DFT results

Al₂Ag₂Sr (space group P4/nmm) / SG4 (remark: doubtful: it includes the strain energy of another functional's geometry) / E_form -0.23 eV per atom